Simulation summary

SiO2 on (001)-oriented Si, Si dangling bond (backed by three Si, a model of the Pb1 centre) near the interface, 0.6 Å into the Si from interface 2, total charge 0, reaction: Si-H + NH3 → Si-NH2 + H2
functional: HSE06
remark: one path at one site in one model; an end point may not be fully relaxed; the path dips below its start; not checked against measurements
reactant-state energy measured from the neutral passivated site and a gas-phase NH3 molecule at infinite separation: 1.18 eV

Si dangling-bond defect of the N_2O≡Si type near the interface of Si2N2O on Si(001), 3.4 Å into the amorphous Si2N2O from interface 2, total charge 0, reaction: Si-H + NH3 → Si-NH2 + H2
functional: RPBE
remark: one path at one site in one model; the bonds that change differ from those named; not checked against measurements
reactant-state energy measured from the neutral passivated site and a gas-phase NH3 molecule at infinite separation: 1.42 eV
relative energy of the transition structure (zero: neutral passivated defect alone + gaseous NH3): 3.72 eV
ΔE of the final state (reference: passivated site alone at q = 0 and free NH3): 2.93 eV

threefold-coordinated Si atom bonded to two Si and one O, close to the interface of HfO2/SiO2 on Si(001), 0.5 Å into the Si from interface 4, the lower (001) face of Si against SiO2, total charge 0, reaction: Si-H + NH3 → Si-NH2 + H2
functional: r2SCAN
remark: one path at one site in one model; not checked against measurements
reactant-state energy measured from the neutral passivated site and a gas-phase NH3 molecule at infinite separation: -1.52 eV
relative energy of the transition structure (zero: neutral passivated defect alone + gaseous NH3): 1.18 eV

Si dangling bond back-bonded to three N atoms near the interface of Si3N4 on the polar faces of GaN, 1.0 Å into the amorphous Si3N4 from interface 2, the N face, (000-1), of GaN against Si3N4, total charge 0, reaction: Si-H + NH3 → Si-NH2 + H2
functional: RPBE
remark: one path at one site in one model; not checked against measurements
reactant-state energy measured from the neutral passivated site and a gas-phase NH3 molecule at infinite separation: 1.11 eV
relative energy of the transition structure (zero: neutral passivated defect alone + gaseous NH3): 2.97 eV
ΔE of the final state (reference: passivated site alone at q = 0 and free NH3): 1.82 eV